Within DFT-r2SCAN, C_Si-O_N in β-trisilicon tetranitride (charge -1, C1 symmetry, atom: the defect's O, with 2 Si as neighbours) is found to have a bond angle Si-O-Si of 136 degrees.